Calculated properties

Calculations on As_Se (site 4 of 4) in Mo4S3Se4Te (space group Pm) (1 in every 8 substituted) with r2SCAN+D3(BJ) yield a substitution energy of 1.47 eV.
With PBE, we obtain for VTiSi4 (001) (space group P2/c) (6.1 Å thick film) a surface energy of 2.30 J/m2.
With PBE, we obtain for the (100) surface of PdNi5 (space group C2/m) (18.6 Å film) a density of states within about 0.2 eV of the Fermi level of 1.764 states/eV per atom, a spin polarisation near the Fermi level of -80.99 % and a largest spin moment on one atom of 0.768 μB.
With MACE-MPA-0 (machine-learned potential), we obtain for the (001) surface plane of silicon (Si) (H-terminated 21.7 Å slab) a surface energy relative to the bulk and H2 molecules of 0.525 J/m².
With HSE06@PBE, we obtain for chalcopyrite SnMgAs2 (110) (8.7 Å thick film) an electron affinity of 4.09 eV.
Calculations on In2GaScO6 (space group R3) with LDA yield an elastic constant C44 of 72.53 GPa, a highest zone-centre vibration of the computed cell of 636.1 cm⁻¹, a Poisson's ratio (Hill average) of 0.329, a longitudinal speed of sound in a polycrystal of 6.766 km/s, a transverse speed of sound in a polycrystal of 3.419 km/s and an elastic Debye temperature of 508.5 K.
Calculations on S_i[0] in NbTaPdS6 (space group Cm) (27-atom host supercell) with PBE+D3(BJ) yield a density of states within about 0.4 eV of the Fermi level of 0.199 states/eV per atom.
With PBEsol, we obtain for ZrGeSi4N8 (space group C2/m) a mean distance from Ge to its 6 nearest neighbours of 2.007 Å and a mean distance from Zr to its 6 nearest neighbours of 2.101 Å.